When a (010)-oriented CuBSe₂ surface (Pna2₁) (7.3 Å film) is calculated with SevenNet-l3i5 (machine-learned potential), the surface energy per unit area is 0.17 J/m^2.

When Ga₂AlLi₃S₆ (Cm) is calculated with HSE06, the volume is 17.6 A^3/atom.

When a zinc-on-copper substitution in CuAg₃F₈ (R-3m) (1 in 4) is calculated with HISS, the computed largest gap near EF is 0.977 eV, the computed ε(lowest unoccupied) − ε(highest occupied) is 0.789 eV, the total spin magnetic moment of the cell is 9 Bohr magnetons and the largest atomic spin magnetic moment is 0.816 Bohr magnetons.

We ran HISS on Sr5Ca (P-62m) and found that its density of states N(E) averaged over approximately EF ± 0.4 eV is 1.174 states/eV per atom, its G_VRH is 6.43 GPa, its modulus of elasticity (Hill average) is 16.41 GPa, its elastic constant C11 is 21.08 GPa, its elastic constant C12 is 9.78 GPa and its elastic constant C13 is 4.48 GPa.

When ZnPdSr₂ (R3m) is calculated with HSE06 (remark: doubtful), the average Fermi velocity is 5.480 10⁵ m/s.

When a carbon-on-boron substitution (8-fold site) in W₂CaB₆ (Immm) (1 in 18) is calculated with r2SCAN, the density of states N(E) averaged over approximately EF ± 0.4 eV is 0.225 states/eV per atom.

We ran PBEsol on a neutral native calcium interstitial in ZnCu₃Ca₂Ge₄ (P-4m2) (30-atom cell, from the pure elements) and found that its formation energy E_f is 2.71 eV.

When a neutral Ga interstitial in In2Ga2AlN5 (Cm) (30-atom cell, from the pure elements) is calculated with LAK (remark: doubtful: it includes the strain energy of another functional's geometry), the formation energy E_f is 7.85 eV.

We ran r2SCAN on Rh substituting for Sn in ilmenite CdSnO3 (R-3) (1 in 8) and found that its substitutional energy is 3.55 eV.

We ran r2SCAN+D3(BJ)+SOC on a (100)-oriented Zn₂IrTa surface (I-4m2) (4.2 Å film) and found that its E_vac − EF is 4.16 eV.

When a neutral Yb vacancy in YbRu2Si2 (I4/mmm) (25-atom cell, from the pure elements) is calculated with r2SCAN (remark: doubtful), the formation energy E_f is 4.39 eV.

When a (010)-oriented ZrScSr₂O₆ surface (P2₁/c) (8.7 Å film) is calculated with PBEsol, the computed band gap is 0.00 eV.